α-cristobalite SiO2(101) with 4.9 single silanols per nm², after adding 2.5 HF per nm², one impact of a neutral 25 eV Ar atom, incident along the normal, on a line that passes 1.30 Å from O 1.1 Å below the top and 0.26 Å from Si 2.1 Å below the top, slab at 0 K, depths below the host's highest atom, negative above it; r2SCAN molecular dynamics (remark: one trajectory, not a mean); kinetic energy of the slab (at 1.2 fs): 0.00 eV; kinetic energy of the slab (at 7.1 fs): 0.00 eV; kinetic energy of the slab (at 13 fs): 0.01 eV; kinetic energy of the slab (at 18.9 fs): 0.04 eV; kinetic energy of the slab (at 24.9 fs): 0.11 eV; kinetic energy of the slab (at 30.9 fs): 0.52 eV